Calculated properties

r²SCAN predicts that the (11-20) facet of rhombohedral BaOsF6 in R-3 (11.2 Å thick film) has a surface energy of 0.26 J/m2.

GGA-PBEsol predicts that the (110) facet of tetragonal Sc5RhGa4 in P4/mmm (9.3 Å thick film) has a surface energy of 1.41 J/m2.

r²SCAN predicts that the (11-20) facet of trigonal RbSnInCl6 in P312 (14.1 Å thick film) has a surface energy of 0.08 J/m2.

PET-OMAD-S (machine-learned potential) predicts that the (110) facet of orthorhombic V2Rh3 in Immm (8.6 Å thick film) has a surface energy of 2.18 J/m2.

HSE predicts that the (100) facet of tetragonal ordered Ga0.8Al0.2Sb in I-4 (4.8 Å thick film) (remark: doubtful: it includes the strain energy of another functional's geometry) has a surface energy of 0.84 J/m2.

GGA-PBEsol gives the (001) facet of monoclinic SrLa2SnO6 in P2_1/c (9.0 Å thick film) a surface energy of 0.86 J/m2.

r²SCAN+SOC gives the (110) facet of tetragonal MgTiAu4 in P4/mmm (9.6 Å thick film) (remark: doubtful: it includes the strain energy of another functional's geometry) a surface energy of 1.12 J/m2.

PET-MAD-S 1.6+D3(BJ) (machine-learned potential) predicts that the (0001) surface of Li3As in P63/mmc (15.6 Å film) has a surface energy of 0.70 J/m2.

PET-OMat-S (machine-learned potential) gives the (100) facet of tetragonal ZrRhPdAl in I-4m2 (6.2 Å thick film) a surface energy of 1.56 J/m2.

GGA-PBEsol gives the (100) facet of monoclinic Ag2F5 in C2/c (13.5 Å thick film) a surface energy of 0.21 J/m2.

HSE gives the (100) facet of tetragonal SrYSe2F in P4/nmm (6.1 Å thick film) (remark: doubtful: it includes the strain energy of another functional's geometry) a surface energy of 0.81 J/m2.

r²SCAN gives the (100) facet of monoclinic Hf6C3N2O in C2/m (13.7 Å thick film) a surface energy of 2.06 J/m2.

PET-OMat-S (machine-learned potential) gives the (100) facet of orthorhombic Pd5In2Ge in Pbam (8.4 Å thick film) a surface energy of 0.87 J/m2.

HSE predicts that the (0001) facet of trigonal TiTa6Nb2 in P-3m1 (17.0 Å thick film) (remark: doubtful: it includes the strain energy of another functional's geometry) has a surface energy of 2.88 J/m2.

rev-vdW-DF2 gives the (010) facet of orthorhombic LaIrIn2 in Cmcm (10.2 Å thick film) (remark: doubtful: it includes the strain energy of another functional's geometry) a surface energy of 0.98 J/m2.

EAM (force field) gives the (100) surface of AuCu5 in Cmmm (7.3 Å film) a surface energy of 1.42 J/m2.

r²SCAN gives the (10-10) surface of YIrBi in P-62m (6.6 Å film) a surface energy of 1.07 J/m2.

GGA-PBEsol gives the (110) facet of tetragonal Ir3Co4Pt in P4mm (5.6 Å thick film) a surface energy of 2.95 J/m2.

HSE gives the (110) surface of Ag7Cu3 in P4mm (8.0 Å film) (remark: doubtful: it includes the strain energy of another functional's geometry) a surface energy of 0.93 J/m2.

r²SCAN+SOC gives the (110) facet of cubic Cs2AgGaCl6 in Fm-3m (7.2 Å thick film) (remark: doubtful: it includes the strain energy of another functional's geometry) a surface energy of 0.21 J/m2.

HSEsol predicts that the (010) surface of GdRu2B2 in Fddd (8.9 Å film) (remark: doubtful: it includes the strain energy of another functional's geometry) has a surface energy of 2.37 J/m2.

GAM predicts that the (010) facet of orthorhombic Au2Al in Cmc2_1 (8.8 Å thick film) (remark: doubtful: it includes the strain energy of another functional's geometry) has a surface energy of 1.04 J/m2.

r²SCAN predicts that the (010) facet of orthorhombic Mg5Rh6Sn in Cmmm (13.1 Å thick film) has a surface energy of 1.76 J/m2.

r²SCAN+D3(BJ) predicts that the (110) facet of tetragonal HfZr3NbN5 in I4mm (9.0 Å thick film) (remark: doubtful: the cells may differ in a second way, such as a distortion that only some of them made, so their differences needn't come from the stated change) has a surface energy of 1.86 J/m2.

r²SCAN predicts that the (110) surface of Ti2TaMo3 in P4mm (4.4 Å film) has a surface energy of 2.50 J/m2.

HSE predicts that the (110) facet of tetragonal Zr2Pt2GaSb in I-42d (4.4 Å thick film) (remark: doubtful: it includes the strain energy of another functional's geometry) has a surface energy of 1.78 J/m2.

MACE-MPA-0 (machine-learned potential) predicts that the (110) facet of tetragonal Ti3VFe4 in P4/mmm (6.1 Å thick film) has a surface energy of 2.39 J/m2.

r²SCAN gives the (010) facet of orthorhombic InCu3O2 in Cmce (11.0 Å thick film) a surface energy of 0.19 J/m2.

HSE predicts that the (11-20) facet of rhombohedral TaNb2WC4 in R3m (6.3 Å thick film) (remark: doubtful: it includes the strain energy of another functional's geometry) has a surface energy of 3.14 J/m2.

GGA-PBEsol predicts that the (110) surface of VRu3Si2 in P4/mmm (4.1 Å film) has a surface energy of 2.33 J/m2.

GGA-PBEsol gives the (010) facet of monoclinic FeCo3Pt in P2_1/m (7.2 Å thick film) a surface energy of 2.61 J/m2.

PET-OMAD-S (machine-learned potential) gives the (11-20) facet of rhombohedral Pd2AuSi4 in R-3m (9.7 Å thick film) a surface energy of 1.00 J/m2.